Computed values

Formula, Case, Functional, Quadrupole coupling eQVzz/h of ²⁷Al [MHz], Net spin on the atom (in its Voronoi cell) [electrons]
AlN, "Y(Al)–Sc(Al) pair, charge -1, spin 1/2, about C1 symmetry, nucleus: Al with 4 N at 1.85 to 1.90 Å, 5.4 Å from the atom with the most spin", PBEsol on HSE06 geometries, -2.54, 0.005